First-principles data

At the r²SCAN+rVV10 level, Cr2WSe5 [P63] (remark: the magnetic order is undecided) shows a largest atomic moment of 3.08 μB, a magnetisation of 0.41 T, a size of the spin polarisation at Fermi level of 77 % and a lead of parallel spins over the best other order of 0.0 meV per magnetic atom.